With HSE06 on r²SCAN+rVV10 geometries, we obtain for 2H-MoTe₂ (space group P63/mmc) with Sb replacing 2.08% of the Te atoms (5.4×10²⁰ cm⁻³) (bulk layered host at its undoped r2SCAN+rVV10 lattice constants, regularly spaced neutral dopants, without spin-orbit effects) (remark: not checked against measurements; the sampled k-points may miss some valleys) a Fermi level below the valence band edge of 0.099 eV and a Fermi level below the conduction band edge of 1.180 eV.
With LC-ωPBE-D3(BJ)/SMD//B3LYP-D4, we obtain for the breaking of the Al-N bond in a cluster model of AlN, AlF₂(H₂O)-NHAl(OH)₂(H₂O), on reaction with HF in the aqueous phase (3 added explicit waters, c(etchant) = 1 mol/L, via initial addition of the new group to the metal) (remark: this method missed its lab check; the metal has fewer neighbors than in many solids, so may react far more easily than its film; the metal may hold too few waters; ωB97M-V's barriers on metals are below measured ones; forms with a further bridge, which can be much lower, were left out) a Gibbs energy barrier at 25 °C (largest rise from the reactants or any minimum reached first) of 49.2 kJ/mol and a log10 of the Eyring rate per bond in s⁻¹ (25 °C, 1 mol/L of etchant) of 4.2.
Calculations on an ordered monolayer of the alcohol C10H5F17O (R-OH → RO* + H*, R = 1H,1H,2H,2H-perfluorodecyl, H* on a surface anion) on clean rutile SnO₂(110) slab with rev-vdW-DF2 (remark: not checked against measurements; sensitive to the slab's thickness; a small difference, which magnifies errors) yield a reaction energy per added molecule (on going from 1.86 to 2.33 per nm², negative if favourable) of -1.9 eV and a reaction energy per added molecule (on going from 2.33 to 3.11 per nm², negative if favourable) of -2.0 eV.
With r²SCAN, we obtain for S diffusing interstitially in titanium trialuminide (I4/mmm, tetragonal) (at the energy maximum along the 3D migration pathway, 4 Al and 1 Ti around S, host Al pushed off regular sites) (remark: rough, from a coarse k-mesh) a relaxation volume of 21.2 Å³.
With optB88-vdW//rev-vdW-DF2, we obtain for AlHCl₂* → AlHCl* + Cl* on the Al-terminated D0₂₃ ZrAl₃(110) surface (remark: the same calculation in rev-vdW-DF2 missed its lab check) an activation barrier from the adsorbed reactant of 0.28 eV and an energy of the transition state relative to the gas-phase reactant of -1.83 eV.
Calculations on a nearest-neighbor La_Hf–Y_Hf pair in HZO (Pc, monoclinic) (polar orthorhombic phase, Hf and Zr in alternate (001) planes, charge 0, atom: Zr with 7 O at 2.04 to 2.51 Å, 3.7 Å from the defect) with PBEsol ΔSCF on r²SCAN geometries (remark: such values missed their lab check, which had only other elements) yield a core-level Zr 3d binding-energy shift (relative to the perfect crystal) of 0.27 eV.
With r²SCAN+rVV10, we obtain for monoclinic Hf₀.₅Zr₀.₅O₂ (P21/c) alloyed with Mg and Ta at 3.12% and 6.25% of the metal sites, respectively (zero pressure, one Zr₁₅Hf₁₄Ta₂MgO₆₄ SQS) an effective coordination number of Mg of 6.3, a mean bond length of Mg of 2.159 Å, an effective coordination number of O of 3.4 and a mean bond length of O of 2.126 Å.
With PBE0-D3(BJ)/SMD//B3LYP-D4, we obtain for Ge-Ge bond cleavage in Ge(GeH₃)(OH)₂-GeH₃ (a cluster model of germanium) by HF₂⁻ in aqueous solution (extra explicit waters: 6, etchant: 1 M, mechanism: associative) (remark: this method missed its lab check; ωB97M-V's barriers for Ge and SiGe are far above those from measured etch rates) a Gibbs energy barrier at 25 °C (largest rise from the reactants or any minimum reached first) of 117.2 kJ/mol and a log10 of the Eyring rate per bond in s⁻¹ (25 °C, 1 mol/L of etchant) of -7.7.
Calculations on a nearest-neighbor Cl_O–Mg_Zr pair in m-zirconium dioxide (global-minimum configuration found for each charge state) with HSE06 (remark: not checked against measurements) yield a lowest principal value of the elastic dipole (positive if it expands the crystal) (charge -1, Fermi level at the valence band top) of 0.4 eV, a middle principal value of the elastic dipole (positive if it expands the crystal) (charge -1, Fermi level at the valence band top) of 12.9 eV and a highest principal value of the elastic dipole (positive if it expands the crystal) (charge -1, Fermi level at the valence band top) of 16.7 eV.
With rev-vdW-DF2, we obtain for the band of the antisymmetric C-H stretch of CH3 bonded to N (the lower in wavenumber of 2 such; 7 modes per cell) at the reacting site after the step Mg-O-H* + Hf(NMe2)4 → Mg-O-Hf(NMe2)3* + HNMe2 (earlier: MgCp2 binds at O-H and loses Cp as CpH, then H2O replaces the grafted group's Cp with OH, releasing CpH) on α-cristobalite SiO₂(101) with a single-silanol density of 4.9 nm⁻² (slab model with a cell area of 1.6 nm²) (remark: not checked against measurements; the product may have lower forms) an infrared intensity (per cell, field normal to the surface) of 69 km/mol.
Calculations on an O atom (bonded to 2 In, 1 Ga and 1 Zn at 1.89 to 2.25 Å) in amorphous In-Ga-Zn oxide (In:Ga:Zn = 2:1:3) (defect-free, quenched sample 4) with r²SCAN with semicore states (remark: such values missed their lab check; a learned potential made the glass) yield a quadrupole coupling C_Q of ¹⁷O of -4.10 MHz.
With transition-state theory with Eckart tunneling on ωB97M-V//ωB97X-D3(BJ), we obtain for the protonolysis reaction Ti(NH₂)Br₃(g) + NH₃(g) → Ti(NH₂)₂Br₂(g) + HBr(g) (remark: this method missed its lab check on rates) a log10 of the rate constant in cm³ molecule⁻¹ s⁻¹ (100 °C, high-pressure limit) of -21.9, a log10 of the rate constant in cm³ molecule⁻¹ s⁻¹ (200 °C, high-pressure limit) of -20.3, a log10 of the rate constant in cm³ molecule⁻¹ s⁻¹ (300 °C, high-pressure limit) of -19.1 and a log10 of the rate constant in cm³ molecule⁻¹ s⁻¹ (400 °C, high-pressure limit) of -18.3.